Computed values

1. α-Al2O3 (space group R-3c), Si on Al's site next to a vacancy of O, charge -2, spin 1/2, about C1 symmetry, nucleus: O with 3 Al at 1.76 to 1.83 Å, 2.74 Å from the atom with the most spin: PBEsol on HSE06 geometries isotropic part of the ¹⁷O hyperfine tensor -54.9 MHz, ¹⁷O axial hyperfine parameter b with A∥ = a + 2b -7.73 MHz, e²qQ/h for ¹⁷O 2.74 MHz, ∫(ρ↑ − ρ↓) dV over the atom's Voronoi cell 0.069 electrons